Simulation summary

compound & functional & remark & energy of the activated complex relative to the reactant in the gas phase [eV] \\
\hline
MoO2I2* → MoOI2* + O* on Mo(111) & r2SCAN+rVV10//rev-vdW-DF2 & the same calculation in rev-vdW-DF2 missed its lab check; it probably has a faster way to split & -7.33 \\